First-principles data

- lanthanum tantalate (LaTaO$_{4}$) [P2/c, #13], (0 1 0) surface, thickness t = 17.0 Å: vdW-DF-C09 ionization potential 6.71 eV
- ZrO2 [Pca21], (100) surface, 8.0 Å film: r2SCAN+rVV10 (remark: doubtful: the cells may differ in a second way, such as a distortion that only some of them made, so their differences needn't come from the stated change) ionization potential 7.64 eV
- Al$_{4}$AsSb$_{3}$ (0 1 0) surface [Cm, #8], thickness t = 10.7 Å: TPSS ionization potential 4.97 eV
- GeSiO$_{4}$ (0 1 0) surface [Cmmm, #65], thickness t = 9.2 Å: HSE06@PBE ionization potential 8.89 eV
- Ga$_{4}$TeS$_{3}$, nanosheet: vdW-DF-cx (remark: doubtful) ionization potential 5.60 eV
- r-boron nitride [R3m, #160], nanosheet, 1L nanosheet: HSE06@PBE ionization potential 6.64 eV
- 15R-zinc sulphide (11$\bar{2}$0) surface [R3m, #160], thickness t = 7.6 Å: DFT-r2SCAN ionization potential 6.41 eV [experiment: ZnS (phase not stated): ionisation energy = 7.5 eV]
- mercuric telluride (HgTe) [F$\bar{4}$3m, #216], (1 1 0) surface, thickness t = 4.7 Å: DFT-PBE ionization potential 5.09 eV [experiment: HgTe (F-43m): ionisation energy = 5.5 eV (photoelectric threshold)]
- Ga$_{2}$SeS [P$\bar{3}$m1, #164], nanosheet, 3-layer: PBE+D3 (remark: doubtful) ionization potential 5.74 eV
- AuBr [P42/ncm], sheet, 4 layers: DFT (LDA) ionization potential 5.49 eV
- Pb$_{3}$SSe$_{2}$ (0 0 1) surface [Immm, #71], thickness t = 19.2 Å: DFT (LDA) ionization potential 4.73 eV
- magnesium zinc sulfide (Mg$_{3}$ZnS$_{4}$) [R$\bar{3}$m, #166], (11$\bar{2}$0) surface, thickness t = 5.5 Å: PBEsol+D3 ionization potential 4.29 eV
- CdCl2-type cadmium(II) bromide, nanosheet, 1L nanosheet: r2SCAN+D3(BJ) ionization potential 7.59 eV
- lithium bismuth chloride (LiBiCl$_{4}$) [C2/m, #12], nanosheet, 2-layer: r2SCAN+rVV10 ionization potential 7.75 eV
- magnesium telluride (MgTe), slab cut parallel to the (10$\bar{1}$0) plane, ~12 Å thick: PBE+D3+SOC ionization potential 5.60 eV
- α-cristobalite silicon dioxide (0 0 1) surface, thickness t = 7.0 Å: DFT-PBE ionization potential 8.07 eV [experiment: SiO2 (amorphous): ionisation energy = 9.4 eV]
- Al3InP2Sb2 [Cm], (010) surface, 10.6 Å film: HSEsol ionization potential 5.63 eV
- lithium scandate (LiScO$_{2}$) [P4$_{1}$2$_{1}$2, #92], (0 0 1) surface, thickness t = 6.6 Å: DFT-HSE06 ionization potential 5.88 eV
- Ga$_{5}$P$_{4}$As (1 0 0) surface [Imm2, #44], thickness t = 7.9 Å: DFT (LDA) ionization potential 5.39 eV
- magnesium zinc oxide (Mg$_{2}$ZnO$_{3}$) [P2$_{1}$/m, #11], (1 0 0) surface, thickness t = 5.1 Å: DFT-r2SCAN ionization potential 6.61 eV
- ZnSiCS, (11-20) film, about 8 Å thick (on the ordered crystal's own axes), with Te for the outermost S: rSCAN ionization potential 4.70 eV
- Ge$_{3}$Si (11$\bar{2}$0) surface [R3m, #160], H-passivated thin film, t = 7.9 Å: MS2 ionization potential 4.74 eV
- CaTlScN2 [R3m], (11-20) surface, 5.1 Å film: rev-vdW-DF2 ionization potential 3.93 eV
- Ge$_{7}$Si (0 0 1) surface [C2/m, #12], H-passivated thin film, t = 8.0 Å: PBE+D3 ionization potential 4.48 eV
- In$_{6}$Se$_{5}$S [Cm, #8], nanosheet, 1L nanosheet: r2SCAN+D3(BJ) ionization potential 6.27 eV
- cadmium zinc telluride (CdZnTe$_{2}$) [R3m, #160], (11$\bar{2}$0) surface, thickness t = 9.0 Å: PW91 ionization potential 5.37 eV
- Al$_{2}$PAs (11$\bar{2}$0) surface [R3m, #160], thickness t = 9.9 Å: DFT (LDA) ionization potential 5.66 eV
- ZrMoTeO$_{8}$ [P3m1, #156], nanosheet, 2-layer: HSE06@PBE (remark: doubtful) ionization potential 10.41 eV
- In$_{2}$SeS [R3m, #160], nanosheet, 1L nanosheet: PBE0@PBE (remark: doubtful) ionization potential 7.16 eV
- Mo2S3Se [P21/m], sheet, 1 layer: r2SCAN+D3(BJ) (remark: doubtful) ionization potential 6.17 eV
- Tl$_{3}$Br$_{2}$I (11$\bar{2}$0) surface [P$\bar{6}$m2, #187], thickness t = 6.8 Å: DFT-PBEsol ionization potential 5.24 eV
- Hg$_{2}$P$_{3}$Cl (0 0 1) surface [C2/c, #15], thickness t = 11.2 Å: HSE06@PBE ionization potential 5.41 eV